| compound | system | theory | remark | isotropic hyperfine parameter a for ³³S [MHz] | uniaxial hyperfine constant (A∥ − a)/2 of sulfur-33 [MHz] |
|---|---|---|---|---|---|
| monoclinic HfO2 | (S_O + W_Hf) complex, charge -1, spin 3/2, on the O site with 3 Hf at a mean 2.08 Å, about C1 symmetry, nucleus: S with 1 W at 2.29 Å and 2 Hf at 2.40 to 2.49 Å, part of the defect, 2.29 Å from the atom with the most spin | PBEsol on HSE06 geometries | the isotropic part lacks core polarization | -2.23 | -0.97 |